{"formula": "clean (111) surface of rhodium", "case": "surface Rh atom (bonded to 9 Rh, and to C of the adsorbate; 0.1 Å above the adsorbate-free surface's top heavy atom) beside intact adsorbed CoCp2, adsorbate coverage of 1.01 per nm²", "xc": "RPBE ΔSCF on r2SCAN+rVV10 geometries", "remark": "its lab check passed, but had no case like this; partly dissociated, with a bond stretched by over 18%; includes a rearrangement of the slab", "Rh 3d5/2 core-level binding energy (CLBE, Fermi-level reference, aligned to one measured peak) [eV]": 307.02, "Rh 3d5/2 relative binding energy (substrate line set to zero) [eV]": -0.20}